Compound	System	Functional	Result
gaseous PbMe2	name: dimethyllead	ωB97X-D3(BJ)	distance from the lead centre to a ligand carbon atom 2.264 Å; ∠C–Pb–C 91 °
gaseous PbEt	-	PBE0-D3(BJ)	Pb-C bond length (central atom to ligand) 2.290 Å; q(Pb) of the central atom, IAO 0.28 e; Bader charge of the central Pb atom 0.38 e